Simulation summary

| Compound | Space group | Functional | Remark | ΔH$_{f}$ [eV/atom] | experiment |
|---|---|---|---|---|---|
| AlB$_{3}$P$_{2}$Sb$_{2}$ | No. 35 | RPA@r2SCAN | - | 0.09 | - |
| ordered SnS$_{0.4}$Se$_{0.6}$ | No. 139 | vdW-DF2 | - | -0.52 | - |
| Mg4GaNbO8 | F-43m | DFT-LDA | doubtful: it includes the strain energy of another functional's geometry | -2.89 | - |
| Ti$_{3}$Zn$_{2}$Ga | No. 123 | SevenNet-0 (machine-learned potential) | - | -0.36 | - |
| D019 titanium trialuminide | - | r2SCAN meta-GGA | - | -0.36 | TiAl3 (I4/mmm): formation enthalpy -34 kcal/mol |
| AgAl$_{2}$O$_{3}$I | No. 8 | r2SCAN+D3(BJ) | doubtful: it includes the strain energy of another functional's geometry | -2.11 | - |
| SrMgPdGe$_{2}$ | No. 119 | BLYP | - | -0.60 | - |
| MoSn2Se6 | C2/m | HSE06 hybrid DFT | doubtful: it includes the strain energy of another functional's geometry | -0.36 | - |
| HfNb3Ru2N6 | P3m1 | PET-OMAD-S (machine-learned potential) | - | -0.63 | - |
| In2AlBi3 | Cm | GGA-PBEsol | - | 0.07 | - |
| Ni$_{2}$HfGe$_{2}$ | No. 139 | AM05 | - | -0.55 | - |
| Li$_{3}$PSe$_{3}$S | No. 8 | BEEF-vdW | - | -0.85 | - |
| CaCd$_{2}$Zn$_{2}$Te$_{5}$ | No. 44 | PET-OMat-S (machine-learned potential) | - | -0.63 | - |
| TaGe | No. 187 | r2SCAN+D3(BJ)-ATM | - | -0.14 | - |
| Li$_{2}$BeSiSe$_{4}$ | No. 82 | GGA-PBEsol | - | -0.86 | - |
| In$_{4}$PN$_{2}$Sb | No. 6 | r2SCAN+SOC | - | -0.01 | - |
| Ge6SSeTe4 | P3m1 | rMS-RPBEl | doubtful: it includes the strain energy of another functional's geometry | -0.06 | - |
| Ba2Zn2SiIn | P-6m2 | r2SCAN meta-GGA | - | -0.41 | - |
| Rb2LiBi | Cmcm | r2SCAN+rVV10 | doubtful: it includes the strain energy of another functional's geometry | -0.54 | - |
| La2InGe | Fm-3m | SevenNet-0 (machine-learned potential) | - | -0.58 | - |
| In$_{6}$GaP$_{4}$As$_{3}$ | No. 160 | r2SCAN+rVV10 | - | -0.35 | - |
| antiperovskite Ti$_{3}$AlC | - | optB88-vdW | doubtful: it includes the strain energy of another functional's geometry | -0.66 | - |
| Ti$_{3}$Rh | No. 225 | rSCAN | not the ground state | -0.43 | - |
| Nb3Pd | Pm-3n | PET-OMAD-S (machine-learned potential) | - | -0.18 | - |